| Formula | Space group | Case | Method | Lattice parameter a [Å] | Mass per unit volume [g/cm³] | Average nearest-neighbour interatomic distance [Å] | Shortest Te–neighbor distance in the first coordination shell [Å] | Maximum distance from Te to its first-shell neighbors [Å] | Mean lateral strain ε_lat [%] |
|---|---|---|---|---|---|---|---|---|---|
| Sc2Ge2Te5 | P-3m1 | +2.4% uniaxial strain along [11-20] | rev-vdW-DF2 | 4.179 | 5.579 | 2.916 | 2.842 | 3.088 | -0.592 |